Calculations on the (110) surface of zinc-blende ZnS (F-43m) (15.4 Å film) with PBE yield a γ$_{surf}$ of 0.42 J/m².